First-principles data

At the ωB97M-V with measured sublimation enthalpies level, the reaction Pt(MeCp)(CH3)3(g) + 9 N2H4(g) → Pt(s) + 9 HCN(g) + 8 H2(g) + 9 NH3(g) (remark: this method missed its lab check) shows a reaction enthalpy at 298 K of -1.84 eV. At the ωB97M-V with measured sublimation enthalpies level, the reaction 1/3 [CuCl]3(g) + 1/2 H2O(g) → Cu(s) + 1/4 O2(g) + HCl(g) (remark: this method missed its lab check) shows a reaction enthalpy at 298 K of 1.18 eV. At the ωB97M(2) with measured sublimation enthalpies and rev-vdW-DF2's formation energy of the solid level, the reaction 2 Ni(PF3)4(g) + 27 Al(CH3)3(g) + 57/2 H2(g) → Ni2Al3(s) + 24 Al(CH3)2F(g) + 33 CH4(g) + 8 PH3(g) (remark: the same calculation in ωB97M-V missed its lab check) shows a reaction enthalpy at 298 K of -38.30 eV. At the CCSD(T) with measured sublimation enthalpies level, the reaction W(C6H6)2(g) + 6 (CH3)2NNH2(g) → W(s) + 6 CH3NCH2(g) + 6 HCN(g) + 6 CH4(g) shows a reaction enthalpy at 298 K of -0.73 eV. According to CCSD(T) with measured sublimation enthalpies, the reaction Ru(acac)2(CO)2(g) → Ru(s) + 3 C2H4(g) + 6 CO(g) + H2(g) (acac: acetylacetonate) has a reaction enthalpy at 298 K of 5.90 eV. At the CCSD(T) with measured sublimation enthalpies level, the reaction NiCl2(gas) + 2/3 NH3(gas) ⟶ Ni(solid) + 1/3 N2(gas) + 2 HCl(gas) shows a reaction enthalpy at 298 K of -0.86 eV. At the ωB97M-V with measured sublimation enthalpies level, the Rh(CH2CHCH2)(CO)2 + O2 reaction Rh(CH2CHCH2)(CO)2(g) + 3 O2(g) → Rh(s) + 3 CO2(g) + 2 CO(g) + 5/2 H2(g) (remark: this method missed its lab check) shows a reaction enthalpy at 298 K of -12.52 eV. According to ωB97M(2) with measured sublimation enthalpies, the reaction MoCp(CO)2(NO)(g) + 4 O2(g) → Mo(s) + 4 CO2(g) + 3 CO(g) + 5/2 H2(g) + 1/2 N2(g) (remark: the same calculation in ωB97M-V missed its lab check) has a reaction enthalpy at 298 K of -16.84 eV. At the CCSD(T) with measured sublimation enthalpies and rev-vdW-DF2's formation energy of the solid level, the gas-to-solid reaction forming one NiSi2(s) from Ni(CH2CHCH2)2(g) and 14/15 Si3H8(g), with 4/5 SiH3CH2CHCH2(g), 9/5 C2H4(g) and 29/15 H2(g) as by-products shows a reaction enthalpy at 298 K of -2.40 eV. According to ωB97M-V with measured sublimation enthalpies, the reaction Ir(CH2CHCH2)3(g) → Ir(s) + 2 CH2CCH2(g) + 3/2 C2H2(g) + 2 H2(g) (remark: this method missed its lab check) has a reaction enthalpy at 298 K of 4.98 eV.